First-principles data

Q: What does r2SCAN give for Y2CoPtSi4 in Amm2?
A: The resistivity–mean free path product along the worst axis is 40.7 ×10⁻¹⁶ Ω m².

Q: What does r2SCAN give for ScY3Ge2C in Immm?
A: The resistivity–mean free path product along the worst axis is 174 ×10⁻¹⁶ Ω m².

Task: estimate the r2SCAN result for Pd2Ni2TiZr2As4 in Pm.
Answer: resistivity–mean free path product along the worst axis 115 ×10⁻¹⁶ Ω m²

Q: What does r2SCAN give for GaAu4Cu5 in P-1?
A: The resistivity–mean free path product along the worst axis is 11.3 ×10⁻¹⁶ Ω m².

Q: What does r2SCAN give for In5Pd2Ba in Immm?
A: The resistivity–mean free path product along the worst axis is 26.4 ×10⁻¹⁶ Ω m².

Q: What does r2SCAN give for VTaC in P3m1?
A: The resistivity–mean free path product along the worst axis is 24.5 ×10⁻¹⁶ Ω m².

Q: What does r2SCAN give for Y2Ir3CuAl4 in P-4m2?
A: The resistivity–mean free path product along the worst axis is 23.9 ×10⁻¹⁶ Ω m².

Task: estimate the r2SCAN result for VPd6In in P4/mmm.
Answer: resistivity–mean free path product along the worst axis 39.2 ×10⁻¹⁶ Ω m²

Task: estimate the r2SCAN+rVV10 result for La6AsP3S2 in C2/m.
Answer: resistivity–mean free path product along the worst axis 27.3 ×10⁻¹⁶ Ω m²

Task: estimate the r2SCAN result for Sr2PtCu in P21/m.
Answer: resistivity–mean free path product along the worst axis 44.1 ×10⁻¹⁶ Ω m²

Q: What does r2SCAN give for Sc2SiAs in Cmcm?
A: The resistivity–mean free path product along the worst axis is 44.2 ×10⁻¹⁶ Ω m².

Q: What does r2SCAN give for SrNiBN in P4/nmm?
A: The resistivity–mean free path product along the worst axis is 255 ×10⁻¹⁶ Ω m².

Q: What does r2SCAN give for MgPd14Zn in P4/mmm?
A: The resistivity–mean free path product along the worst axis is 10.0 ×10⁻¹⁶ Ω m².

Task: estimate the r2SCAN result for SrMg2Cu4 in I4/mcm.
Answer: resistivity–mean free path product along the worst axis 15.1 ×10⁻¹⁶ Ω m²

Q: What does r2SCAN+rVV10 give for Ag5Te3 in I4/mcm?
A: The resistivity–mean free path product along the worst axis is 52.5 ×10⁻¹⁶ Ω m².

Task: estimate the r2SCAN result for Al4AuAg3Y2 in P-4m2.
Answer: resistivity–mean free path product along the worst axis 15.3 ×10⁻¹⁶ Ω m²

Task: estimate the r2SCAN result for Pt4Pd5V in C2/m.
Answer: resistivity–mean free path product along the worst axis 19.9 ×10⁻¹⁶ Ω m²

Task: estimate the r2SCAN result for Al7Ga4Y3 in C2/m.
Answer: resistivity–mean free path product along the worst axis 26.2 ×10⁻¹⁶ Ω m²

Q: What does r2SCAN give for CuRuP in Pmn21?
A: The resistivity–mean free path product along the worst axis is 23.9 ×10⁻¹⁶ Ω m².

Task: estimate the r2SCAN result for Pt6B in Fddd.
Answer: resistivity–mean free path product along the worst axis 9.02 ×10⁻¹⁶ Ω m²

Task: estimate the r2SCAN result for LaCo2Al9 in I41/amd.
Answer: resistivity–mean free path product along the worst axis 43.7 ×10⁻¹⁶ Ω m²

Task: estimate the r2SCAN result for AgCu3Zr8 in P4/mmm.
Answer: resistivity–mean free path product along the worst axis 31.4 ×10⁻¹⁶ Ω m²

Task: estimate the r2SCAN result for Sc2Fe in C2/m.
Answer: resistivity–mean free path product along the worst axis 42.5 ×10⁻¹⁶ Ω m²

Q: What does r2SCAN give for Ga2Zn3Ca3 in Cmcm?
A: The resistivity–mean free path product along the worst axis is 33.1 ×10⁻¹⁶ Ω m².

Task: estimate the r2SCAN result for PtNi8Y3 in R3m.
Answer: resistivity–mean free path product along the worst axis 33.0 ×10⁻¹⁶ Ω m² and spin polarization of the current 15 %

Task: estimate the r2SCAN result for AuPt2Ba3 in Cmmm.
Answer: resistivity–mean free path product along the worst axis 31.1 ×10⁻¹⁶ Ω m²

Task: estimate the r2SCAN result for Pd8AuGa2 in C2/m.
Answer: resistivity–mean free path product along the worst axis 15.4 ×10⁻¹⁶ Ω m²

Q: What does r2SCAN give for AlPd2Sc in P4/mmm?
A: The resistivity–mean free path product along the worst axis is 10.7 ×10⁻¹⁶ Ω m².

Task: estimate the r2SCAN result for Mo2Nb5Ti5 in C2/m.
Answer: resistivity–mean free path product along the worst axis 16.6 ×10⁻¹⁶ Ω m²

Q: What does r2SCAN give for AgCuPt2 in R-3m?
A: The resistivity–mean free path product along the worst axis is 16.0 ×10⁻¹⁶ Ω m².

Q: What does r2SCAN give for V3B3C in Cmcm?
A: The resistivity–mean free path product along the worst axis is 33.2 ×10⁻¹⁶ Ω m².

Q: What does r2SCAN give for Au5Ba2Ge2 in P4/mmm?
A: The resistivity–mean free path product along the worst axis is 47.7 ×10⁻¹⁶ Ω m².